First-principles data

| Compound | Space group | Theory | Result |
|---|---|---|---|
| Cs$_{2}$F$_{5}$ORbV | I4mm | HSE06 | calculated least direct gap 4.16 eV |
| Al$_{2}$Cl$_{8}$Yb | I4$_{1}$/acd | HSE06 | calculated least direct gap 3.86 eV; calculated band gap with spin-orbit coupling 3.21 eV; calculated least direct gap with spin-orbit coupling 3.21 eV |